DFT results

## amorphous SiO2 surface at a coverage of 4.1 OH per nm², C atom (in a molecule with no bond to the surface; bonded to 2 H and 2 C; 0.9 Å below the adsorbate-free surface's top heavy atom) of intact adsorbed HexSH, coverage 0.69 × 10¹⁴ cm⁻²
r2SCAN on r2SCAN+rVV10 geometries results
remark: one small patch, and a learned potential made the glass; the surface is metastable, as it has a lower form
Bader charge of C (ground state): 0.01 e
Bader charge of C (with the core hole, counting its charge): -1.07 e
adsorbate's gain of Bader electrons with the core hole (which overstates the charge transfer): 0.08